Within HSE06-D3(BJ) on r²SCAN+rVV10 geometries, an antiparallel bilayer of H-WTe2 on PtS2 sliding from AbC AcA to AbC BaB stacking (sites lettered from the bottom, anions in capitals, strained to a common lattice) (remark: not checked against measurements) is found to have a change in the electrostatic potential step (vacuum above minus below) of -180.7 mV and a switchable 2D polarization (half the magnitude of the change in the vertical dipole per area) of 0.800 pC/m.

Within HSE06-D3(BJ)//r²SCAN+rVV10, the ligand transfer F* + Al(C2H5)3 → C2H5* + AlF(C2H5)2, which hands C2H5 to a top In atom (originally bonded to 6 F) on InF3 (01-12) (simulation cell with a 1.17 nm² cross-section parallel to the surface) (remark: not checked against measurements) is found to have an energy of the most strongly bound state found (relative to the separated reactants) of -3.23 eV and a reaction energy (from the most strongly bound state found to the separated products) of 2.57 eV.

A N–N defect pair (NO–NO) in rutile germania (space group No. 136) (charge +1, spin 1/2, about C1 symmetry, nucleus: Ge with 5 O at 1.86 to 1.94 Å and 1 N at 1.96 Å, 2.74 Å from the atom with the most spin) was studied in PBEsol on HSE06 geometries (remark: this charge is never the stable one), where its quadrupole coupling eQVzz/h of ⁷³Ge equals 28.7 MHz and its net spin on the atom (in its Voronoi cell) equals 0.014 electrons.

Within r²SCAN on HSE06 geometries, an Y–Ti defect pair (YZr–TiZr) in monoclinic zirconium dioxide (space group No. 14) (charge 0, spin 1/2, about C1 symmetry, nucleus: O with 1 Ti at 1.86 Å, 1 Zr at 2.14 Å and 1 Y at 2.47 Å, 2.33 Å from the atom with the most spin) (remark: a lower, rearranged state exists) is found to have a quadrupole coupling eQVzz/h of ¹⁷O of -3.27 MHz and a net spin on the atom (in its Voronoi cell) of 0.220 electrons.

Within r²SCAN+rVV10, the reaction Si-H* + Al(OiPr)3 → Si-Al(OiPr)2* + iPrOH (ligand exchange on a hydrogen-ended surface) on H-saturated Si(100)-2×1 (two H per dimer, one on each Si) (calculated in a cell of 1.18 square nanometers) (remark: not checked against measurements; crowded by its periodic images) is found to have an activation barrier (from the adsorbed state) of 0.85 eV, a transition-state energy (relative to the separated reactants) of 0.06 eV and a reverse barrier (from the adsorbed products) of 0.80 eV.

The 36 In atoms in a-InZnO (In:Zn = 1:1) (non-defective cell, melt-quench realization 6) was studied in LAK on r²SCAN geometries (remark: such values missed their lab check, which had only other elements; a learned potential made the glass), where its mean size of the quadrupole coupling C_Q of ¹¹⁵In (over all) equals 204 MHz, its mean size of the quadrupole coupling C_Q of ¹¹⁵In (over the 15 bonded to 5 O) equals 237 MHz and its mean size of the quadrupole coupling C_Q of ¹¹⁵In (over the 19 bonded to 6 O) equals 164 MHz.

Within HSE06 hybrid DFT, Sr on Sc's site in ScAl7N8 (space group Cm) (an ordered alloy) (remark: not checked against measurements) is found to have an emission width at 300 K (electron capture at charge 0) of 0.61 eV.

An H on metal at an O vacancy holding two H (charge 0) in amorphous In-Ga-Zn-O (In:Ga:Zn = 10:1:1) was studied in LAK on r²SCAN geometries (remark: such values missed their lab check, which had only other elements; a learned potential made the glass; some sites include a lasting rearrangement of the glass), where its size of the quadrupole coupling C_Q of ²H (mean over 14 sites) equals 0.059 MHz, its size of the quadrupole coupling C_Q of ²H (lowest of 14 sites) equals 0.029 MHz, its size of the quadrupole coupling C_Q of ²H (highest of 14 sites) equals 0.088 MHz and its scatter (1σ) of the size of the quadrupole coupling C_Q of ²H (over 14 sites) equals 0.017 MHz.